Calculated properties

| formula | symmetry | system | theory | remark | net moment [μB/atom] | measured |
|---|---|---|---|---|---|---|
| AlMn3Ta2 | #123 | -1.2% biaxial strain in the (110) plane | optB86b-vdW | - | 0.3 | - |
| PdCo | #129 | - | DFT-LDA | - | 1.0 | PdCo (Fm-3m): saturation moment per atom 1.16 μB (extrapolated to 0 K and infinite field, magnetic induction) |
| Co2RuMgC | #123 | +3% biaxial strain in the (001) plane, other dimensions held | DFT (PBEsol) | - | 0.4 | - |
| VO2 | #88 | on the lattice of NbO2 | r2SCAN+D3(BJ) | - | 0.3 | - |
| Ca2CuAgCoO2S2 | I-4m2 | - | HSE06 hybrid DFT | doubtful: the run may have ended in a false, metastable or unconverged electronic or spin state | 0.1 | - |
| Ba2MnZnO2SeS | P3m1 | spins ferromagnetic | mTASK | - | 0.6 | - |
| PrKS2 | #166 | - | r2SCAN+SOC | - | 0.5 | - |
| RuNi3Cu4 | Cmm2 | - | HISS | - | 0.6 | - |
| PdCo2Pt | #156 | on the lattice of FeCo2Pd | rMS-RPBEl | - | 1.1 | - |
| U3As4 | #220 | - | HSE06 hybrid DFT | - | 0.9 | saturation moment per atom 0.733 μB (Th3P4 type) |
| Nb2VAlO8 | #8 | spins ferromagnetic | DFT (PBEsol) | - | 0.2 | - |
| LaMnNP | P4/nmm | +3% biaxial strain in the (001) plane, other dimensions held | DFT (PBEsol) | - | 0.3 | - |